Simulation summary

CuAl2S3I [Cm] by vdW-DF-C09 => calculated bandgap energy 1.71 eV
C4H11NO2Te [Pmn21], at 3 GPa by M11 => calculated bandgap energy 8.84 eV